ωB97M-V/C-PCM//B3LYP-D4 with no outer waters and a literature proton hydration energy gives the aqueous deprotonation step [Ta(O2)2(OH)2(H2O)]⁻ → [Ta(O2)2(OH)3]²⁻ + H⁺ (ligand, in any protonation state: peroxide) (remark: the same calculation in ωB97M-V/SMD missed its lab check) a −log Ka at 25 °C of 9.7.

DLPNO-CCSD(T)/CBS//B3LYP-D4 plus ωB97M-V/SMD solvation with no outer waters and a literature proton hydration energy predicts that the aqueous protolytic equilibrium [TiO(C2H4O2)(H2O)4]²⁺ ⇄ [TiO(C2H3O2)(H2O)4]⁺ + H⁺ (ligand, in any protonation state: acetate) (remark: the same calculation in ωB97M-V/SMD missed its lab check; the method's mean absolute error on like measurements is 4.4 log units) has a −log Ka at 25 °C of -5.8.